Simulation summary

| formula | case | functional | remark | NQCC C_Q for ¹⁷O [MHz] |
|---|---|---|---|---|
| a-InGaZnO$_4$ (low density, 5.24 g/cc) | O atom (bonded to 1 Ga and 2 Zn; to 2 Ga and 1 Zn without the defect; 3.58 Å from the defect) at an O vacancy holding one H (charge -1; as H on metal; the missing O was bonded to 2 Ga and 1 Zn; nearest metals Ga at 1.7 Å, Ga at 1.8 Å, Zn at 3.1 Å, Zn at 3.3 Å and In at 3.4 Å) | LAK on r2SCAN geometries | such values missed their lab check; a learned potential made the glass; metals trap two of the electrons, and in HSE06 such forms are almost never as stable as charge +1 | 4.65 |